Computed values

* 2H-WS2 (space group P63/mmc), Be on W's site, in the growth that favours it most, with chemical potentials relative to the elements of -2.47 eV for Be and -2.74 eV for W: r²SCAN+rVV10 with HSE06 band edges (remark: the defect may not keep this charge in a larger cell; not checked against measurements) formation energy with Fermi level at valence band top (charge +2) 4.99 eV, formation energy with Fermi level at valence band top (charge +1) 4.58 eV
* wurtzite AlN, H substituting for N, defect charge +2, conc. 1E20 cm-3, w/o free-carrier scattering, directional avg.: PBEsol (partly with r²SCAN force constants) + T-matrix and Boltzmann transport (remark: the same calculation in r2SCAN missed its lab check on dopants that give free carriers; the defect's scattering is probably a little low) lattice thermal conductivity at 300 K (with only the defect's force-constant change) 149 W/(m K)
* gas-phase reaction Rh(acac) + SiH₂Cl₂ → RhH(SiHCl₂)(acac), acac: acetylacetonate: ωB97M-V//ωB97X-D3(BJ) (remark: this method missed its lab check on activation energies; a ground state's spin is unsure) transition-state enthalpy at 298 K (relative to the separated reactants, singlet path, step 2 of 2) -177.1 kJ/mol
* gaseous Sn(NEtMe)3⁻, singlet, anion of: tris(ethylmethylamido)tin: ωB97X-D3(BJ) zero-point energy 8.937 eV
* H abstraction from CH₃C(CH₂)CH₂* by the Ru(101̄5) surface to give tmm* + H*, tmm: trimethylenemethane: r²SCAN+rVV10//rev-vdW-DF2 (remark: the same calculation in rev-vdW-DF2 missed its lab check) activation barrier from the adsorbed reactant 0.49 eV
* B-doped wurtzite AlN with B on 6.25% of cation sites, stress-free, Al₄₅B₃N₄₈ SQS supercell, one configuration: HSE06 (remark: the same calculation in r2SCAN+rVV10 missed its lab check) optical permittivity perpendicular to c 4.19, optical permittivity along c 4.36
* aqueous half-reaction [Co(C2H8N2)(H2O)4]³⁺ + e⁻ ⇌ [Co(C2H8N2)(H2O)4]²⁺, ligand, in any protonation state: ethylenediamine: LC-ωPBE-D3(BJ)/SMD//B3LYP-D4 with no outer waters and a literature proton hydration energy (remark: the same calculation in ωB97M-V/SMD missed its lab check; the method's mean absolute error on like measurements is 0.44 V) standard reduction potential vs SHE 1.69 V
* amorphous In-Ga-Zn oxide (In:Ga:Zn = 1:3:2), In atom (bonded to 4 O and 2 H; to 5 O without the defect; 1.83 Å from the defect) at an O vacancy holding two H (charge 0; as two H on metals; the missing O was bonded to 2 In and 1 Ga; nearest metals In at 1.8 Å, Ga at 1.8 Å, In at 2.3 Å, Ga at 3.1 Å and Ga at 3.2 Å): r2SCAN (remark: such values missed their lab check, which had only other elements; a learned potential made the glass) quadrupole coupling C_Q of ¹¹⁵In 258 MHz, field-gradient asymmetry η 0.67
* gaseous SiI(NMe2)3: PBE0-D3(BJ) dipole moment 3.02 D, HOMO energy -6.42 eV, theoretical HOMO-LUMO gap 6.10 eV, zero-point energy 657.3 kJ/mol, standard entropy at 298 K 542 J/(mol K), harmonic wavenumber of the strongest infrared band 1030 cm-1
* alpha-quartz SiO2 (space group P3221), N on O's site next to interstitial Cu, charge -1, spin 1/2, about C1 symmetry, nucleus: O with 2 Si at 1.60 to 1.65 Å, 3.37 Å from the atom with the most spin: PBEsol on HSE06 geometries (remark: this charge is never the stable one) isotropic ¹⁷O hyperfine coupling a -14.7 MHz, axial ¹⁷O hyperfine coupling b (A∥ = a + 2b) -2.53 MHz, quadrupole coupling eQVzz/h of ¹⁷O -5.08 MHz, net spin on the atom (in its Voronoi cell) 0.019 electrons
* gas-phase dissociative ionization e⁻ + GaMe(SH) → GaMe + SH⁺ + 2 e⁻: PBE0-D3(BJ)//ωB97X-D3(BJ) (remark: not checked against measurements) thermochemical threshold energy at 0 K 12.49 eV
* a free-standing (110) film of 6 cation layers cut from tetragonal (P42/nmc) HfO2, indexed on a 3.6 × 3.6 × 5.2 Å cell, with 2 × (O added as a peroxide) on each face per 26 Å² cell: r²SCAN+rVV10 (remark: not checked against measurements; the k-mesh can miss a band edge) electron affinity (from the bulk band edge, mean of both faces) 3.32 eV
* single PtSe₂ sheet on a polar monolayer Ga₂S₃ substrate of the α-In₂Se₃ structure type, 1×1 PtSe₂ on the octahedral side of a 1×1 polar layer, the latter strained to match with its dipole pointing away from the interface: rev-vdW-DF2 (remark: not checked against measurements) valence band offset (PtSe2's edge minus the polar layer's) 1.318 eV, valence band edge of PtSe2 relative to the vacuum below the polar layer -4.524 eV
* Ge-Ge bond cleavage in GeH(GeH₃)₂-GeH₃ (a cluster model of germanium) by OH⁻ in aqueous solution, adduct-free direct pathway, 1 M etchant, 3 added explicit waters: r²SCAN-D4/SMD//B3LYP-D4 (remark: this method missed its lab check) Gibbs energy of the reactant complex relative to the separated reactants (25 °C) 29.0 kJ/mol, Gibbs energy of the intermediate relative to the separated reactants (with the bond broken and a new group on the center, 25 °C) 89.3 kJ/mol, Gibbs energy of the second transition state relative to the separated reactants (H transfer, 25 °C) 99.8 kJ/mol, Gibbs energy of the product complex relative to the separated reactants (25 °C) 40.5 kJ/mol
* Ge(001)-(2×1) with no spectator adsorbates around the reaction site, reaction BH2* → BH* + H* (decomposition of an adsorbed fragment; the group's H moves to a surface Ge atom that is two bonds from its site, and its B atom bonds to a surface Sn atom that is bonded to its site) at the two atoms of one dimer (Ge-BH2 and Sn-H), periodic surface cell, 2.56 nm²: r²SCAN+rVV10 (remark: not checked against measurements; the surface rearranged as it relaxed) reaction energy 0.88 eV, reaction energy (to the product, at the best site found) -0.02 eV
* a-Al₂O₃ with OH coverage of 7.2 nm⁻², Cl atom (in Cl2P; bonded to P; one of 2 alike) of reacted PCl3 (split into Cl2P (on O) and HCl (with H from the slab, with no bond to the surface)), surface concentration Γ = 0.90 nm⁻²: r²SCAN ΔSCF on r²SCAN+rVV10 geometries (remark: not checked against measurements; one small patch, and a learned potential made the glass; the surface is metastable, as it has a lower form; other products may be lower) core-level Cl 2p3/2 binding-energy shift (relative to Cl bonded to P in gaseous PCl3) -2.00 eV, initial-state part of the Cl 2p3/2 shift (relative to Cl bonded to P in gaseous PCl3) -1.07 eV, final-state (screening) part of the Cl 2p3/2 shift (relative to Cl bonded to P in gaseous PCl3) -0.93 eV
* an O vacancy with added N near the interface of amorphous Al2O3 on amorphous InGaZnO4, 2.5 Å into the amorphous InGaZnO4 from interface 2: r2SCAN (remark: one site in one model; a nearby site is lower; a lower state of another sort isn't counted; includes a wider rearrangement of the stack; not checked against measurements) binding energy (positive if bound) relative to a free N atom (charge +1 before and after) 5.01 eV
* gaseous NiF(acac), name: (acetylacetonato)fluoronickel: binary-encounter-Bethe (BEB) theory on Hartree-Fock orbitals with an ωB97M-V threshold (remark: not checked against measurements; its ionization threshold is unsure; Hartree-Fock's electronic state may differ from DFT's) electron-impact ionization rate coefficient (Maxwellian electrons, kT = 2 eV) 2.3e-16 m³/s, electron-impact ionization rate coefficient (Maxwellian electrons, kT = 3 eV) 1.9e-15 m³/s, electron-impact ionization rate coefficient (Maxwellian electrons, kT = 5 eV) 1.4e-14 m³/s, electron-impact ionization rate coefficient (Maxwellian electrons, kT = 10 eV) 8.5e-14 m³/s
* gaseous NbFCl4, name: tetrachlorofluoroniobium: ωB97M-V//ωB97X-D3(BJ) Cl 3p share of the orbital emptied by vertical ionization 99 %, root-mean-square radius of the orbital emptied by vertical ionization 2.0 Å
* an isolated pair of neutral Pd and Pt atoms, lowest electronic state found, relative to the separate atoms: scalar-relativistic Hartree-Fock (remark: not checked against measurements; lacks spin-orbit coupling, which matters here) interaction energy (1.1 Å apart) 167.2 eV, interaction energy (1.2 Å apart) 107.1 eV, interaction energy (1.3 Å apart) 69.05 eV, interaction energy (1.4 Å apart) 45.06 eV, interaction energy (1.5 Å apart) 29.28 eV, interaction energy (1.6 Å apart) 18.73 eV
* H₃PO₄ attack on a Ge(OH)₃-OSiH₃ cluster representing oxidized SiGe with Ge–O bond rupture in aqueous medium, extra explicit waters: 3, etchant: 1 M, mechanism: associative: r²SCAN-D4/SMD//B3LYP-D4 (remark: this method missed its lab check) Gibbs energy barrier at 25 °C (largest rise from the reactants or any minimum reached first) 29.5 kJ/mol, log10 of the Eyring rate per bond in s⁻¹ (25 °C, 1 mol/L of etchant) 7.6
* gaseous SiF3Cl, name: chlorotrifluorosilane: ωB97M-V//ωB97X-D3(BJ) vertical ionization energy 13.27 eV, adiabatic ionization energy 12.57 eV, adiabatic electron affinity 0.09 eV
* TiSi2 (space group Fddd), Pt migration by the vacancy mechanism, on Si's site, paired with a vacancy of Si, axes a < b < c, rich limits set by the pure elements or spontaneous vacancies, ignoring other compounds: r2SCAN (remark: this method missed its lab check; an upper bound; diffusion in real samples may be far faster) activation energy of diffusion with equilibrium vacancies (Ti-rich) 1.90 eV, activation energy of diffusion with equilibrium vacancies (Si-rich) 2.69 eV
* gas-phase protolysis Mo(N(CH3)2)4 + CH3OH → Mo(N(CH3)2)3(CH3O) + HN(CH3)2: transition-state theory with Eckart tunneling on r²SCAN-D4//ωB97X-D3(BJ) (remark: the same calculation in ωB97M-V missed its lab check on rates) log10 of the rate constant in cm³ molecule⁻¹ s⁻¹ (100 °C, high-pressure limit) -15.6, log10 of the rate constant in cm³ molecule⁻¹ s⁻¹ (200 °C, high-pressure limit) -15.3, log10 of the rate constant in cm³ molecule⁻¹ s⁻¹ (300 °C, high-pressure limit) -15.1, log10 of the rate constant in cm³ molecule⁻¹ s⁻¹ (400 °C, high-pressure limit) -14.9
* silicon at the Σ13 (510)[001] symmetric tilt boundary of body-centered cubic Mo, Mo substitutional site, 3.0 Å off the boundary plane, 1 solute/0.76 nm²: r2SCAN (remark: this method missed its lab check) segregation energy from a substitutional site in bulk Mo (negative if bound) -0.08 eV
* hexagonal NiSb, (0001) single crystal, in-plane transport perpendicular to [112̄0], fully diffuse surface scattering (p = 0): r²SCAN + a Boltzmann size-effect model (remark: not checked against measurements; its bulk resistivity comes from a calculation that missed its lab check) thin-film resistivity at 295 K (5 nm thick) 22.2 μΩ cm, thin-film resistivity at 295 K (10 nm thick) 15.0 μΩ cm, thin-film resistivity at 295 K (20 nm thick) 11.2 μΩ cm
* gas-phase reaction Si(OCH3)3(CH2CH2CH3) + Si(NH2)4 → Si(NH2)3(NHSi(OCH3)2(CH2CH2CH3)) + CH3OH, second reactant: a molecular model of an amino group; surface modeled: silicon nitride: r²SCAN-D4//ωB97X-D3(BJ) (remark: not checked against measurements) reaction enthalpy at 298 K 32.0 kJ/mol
* amorphous In-Ga oxide (In:Ga = 2:1), In atom (neighbours O at 2.08, 2.11, 2.14, 2.29 and 2.31 Å; nearest metal In at 3.06 Å; 2.13 Å from the defect) at an O vacancy (charge +1; the missing O was bonded to 4 In; nearest metals In at 1.9 Å, In at 2.1 Å, In at 2.3 Å, In at 2.5 Å and Ga at 3.4 Å): LAK on r²SCAN geometries (remark: a learned potential made the glass; it may ionize in a larger cell; this form is never the stable one in HSE06) net s spin on the atom (in its PAW sphere) 0.032 electrons, net p spin on the atom (in its PAW sphere) 0.029 electrons, net d spin on the atom (in its PAW sphere) 0.009 electrons
* MFM capacitor at 0 V (ferroelectric: Pca21 ZrO₂ (111), both electrodes: Ir (111)), 6 cation planes thick, fcc Ir strained to fit the film, abrupt single-domain model, polarization counted from cubic fluorite, at the interface that the polarization points away from: r²SCAN+rVV10 (remark: not checked against measurements) distance from the film's outermost cations to the electrode's first plane 2.92 Å, buckling of the electrode's first plane 0.09 Å, Bader charge of the nearer half of the electrode 0.85 e/nm², mean Bader charge of the film's outermost O -1.21 e, greatest height of the film's O beyond its outermost cations 0.98 Å
* the gas-phase dissociative electron attachment e⁻ + WCl3(OH) → WCl3 + OH⁻: ωB97M-V//ωB97X-D3(BJ) (remark: not checked against measurements) thermochemical threshold energy at 0 K 2.46 eV
* wurtzite GaN (space group P6₃mc), Ge substituting for Ga complexed with H in an interstitial position, spin-polarized, total moment 1 μB at charge state +1 and 0 μB at charge state 0, not the lowest-energy structure but a metastable one at charge state +1: HISS (remark: one charge is never the lowest (negative U); the pair isn't bound at some charges; such values missed their lab check) emission width at 0 K (electron capture at charge +1) 0.58 eV
* zinc-blende GaAs (space group F-43m), interstitial Ag: DD-RSH-CAM distance from the Ag atom to its nearest neighbour, Ga (charge +1) 2.61 Å